Calculated properties

compound  symmetry  theory  remark  result
FeNiP  P4/nmm  r2SCAN  -  hyperbolic window width 0.00 eV; average interband dielectric loss factor ε″ over the 800–2500 nm band 37
DyHI2  R3m, No. 160  r2SCAN+rVV10 shifted to the HSE06 gap  -  refractive index in the long-wavelength limit 2.33; clamped-ion dielectric permittivity ε(∞) 5.41; refractive index at 589 nm 2.43; long-wavelength birefringence 0.025; optical birefringence at 589 nm 0.040; reciprocal dispersive power 17
Ir2ZnBa4O10  Cmc21, No. 36  HSE06  -  maximum absolute local magnetic moment on Ir (atomic-sphere integration) 0.84 Bohr magnetons; maximum absolute local magnetic moment on O (atomic-sphere integration) 0.27 Bohr magnetons
Nb5Zn  P4/mmm  r2SCAN  -  minimum Nb–Zn interatomic distance 2.78 angstrom; closest Nb–Nb contact distance 2.83 angstrom
Na2GeIr2S6  C2/m, No. 12  r2SCAN  -  hull distance 0.0 meV per atom; E_coh 4.26 eV per atom; density 5.37 g/cm³; spin-orbit-corrected formation energy per atom -0.805 eV per atom
Ca4Ce3NpN8  R-3m  r2SCAN  -  minimum Np–N interatomic distance 2.39 angstrom; minimum Ce–N interatomic distance 2.41 angstrom; minimum Ca–N interatomic distance 2.59 angstrom
HfRh5Si  P4/mmm  r2SCAN  -  spectral position of the reflectivity minimum 550 nm; reflectance at the dip 49 %
C23H45N3O3  P1  r2SCAN+rVV10  -  minimum H–N interatomic distance 1.02 angstrom; minimum C–H interatomic distance 1.09 angstrom; minimum C–O interatomic distance 1.24 angstrom
Al4Bi2BaO12  I4/m, No. 87  r2SCAN  -  modulus of rigidity 55.0 GPa; modulus of elasticity 146 GPa; Poisson's ratio 0.33; density 6.27 g/cm³; hydrostatic bulk modulus 143 GPa; universal anisotropy index (5G_V/GR + KV/KR − 6) 5.2
BiSnBa  Cmcm, No. 63  r2SCAN+rVV10  -  ⟨q_Bader⟩(Ba) 1.22 e; ⟨q_Bader⟩(Sn) -0.26 e; ⟨q_Bader⟩(Bi) -0.96 e
AlInRh4Sc2  P4/mmm, No. 123  r2SCAN  -  bulk modulus K 172 GPa
Mn2BaAsN2  P-1, No. 2  r2SCAN  -  C11 143 GPa; C12 23.6 GPa; C13 19.3 GPa; C22 71.9 GPa; C23 28.8 GPa; C33 69.6 GPa
CrTlS2  R3m, No. 160  r2SCAN shifted to the HSE06 gap  -  refractive index in the long-wavelength limit 3.11; clamped-ion dielectric permittivity ε(∞) 9.70; refractive index at 589 nm 3.89; long-wavelength birefringence 0.107; optical birefringence at 589 nm 0.539; direct absorption onset at α = 1 μm⁻¹ 2.01 eV
Y2Cu2B2CN  P4mm  r2SCAN  -  bulk resistivity times mean free path along the axis where the product is largest 34.1 ×10⁻¹⁶ Ω m²
RuSc6Ge2  P-62m, No. 189  r2SCAN  metallic, and in good metals electrons carry most of the heat  B/G 1.83; vl 5.76 km s⁻¹; transverse acoustic velocity 3.24 km s⁻¹; average sound velocity 3.60 km s⁻¹; Debye temp. 392 K; minimal lattice thermal conductivity (k_min) 0.91 W/(m·K)
UPbLi2Br8  P-1, No. 2  r2SCAN+U  -  E_form -1.5 eV per atom
In2Zn2Pd4Ba3  P-3m1, No. 164  r2SCAN  -  modulus of rigidity 13.8 GPa; modulus of elasticity 37.6 GPa; Poisson's ratio 0.37; density 6.75 g/cm³; hydrostatic bulk modulus 45.7 GPa; universal anisotropy index (5G_V/GR + KV/KR − 6) 0.54
In2Ba3Sb4  C2/m, No. 12  r2SCAN+rVV10  -  average Bader volume of Ba 30.2 Å3; average Bader volume of In 26.6 Å3; average Bader volume of Sb 45.8 Å3
CuCo4La  P-6m2, No. 187  r2SCAN  -  magnetization 0.77 T; spin polarization at EF -57 %
SrPd4Pt2  I4/mmm  r2SCAN  -  Pd 4d electron count per atom (filled states) 9.4; barycentre of the filled part of the Pd 4d band referenced to the Fermi energy -2.35 eV; Pt 5d electron count per atom (filled states) 9.0; barycentre of the filled part of the Pt 5d band referenced to the Fermi energy -3.03 eV
Cs2TlCa2Cl7  I4/mmm  r2SCAN+rVV10 shifted to the HSE06 gap  -  direct absorption onset at α = 1 μm⁻¹ 5.92 eV; calculated absorption threshold measured from the band-gap energy 0.12 eV; direct absorption onset at α = 10 μm⁻¹ 6.23 eV; direct-transition absorption coefficient α(589 nm) 0.00 per μm; photovoltaic efficiency limit of a 0.5 μm film from direct optical transitions 0.0 %
PdNi8  I4/mmm, No. 139  r2SCAN  -  V/N 11 A^3/atom
MnCu2BaCl8  C2/m, No. 12  r2SCAN+U+rVV10  -  hole effective mass along [010] 0.56 m_e; hole effective mass at 7° from the normal to the ab plane 8.8 m_e; hole mass 7° off the a-axis 17 m_e
NpZn2I8  C2/m, No. 12  r2SCAN+rVV10  -  average Bader volume of Zn 15.4 Å3; average Bader volume of Np 21.3 Å3; average Bader volume of I 47.8 Å3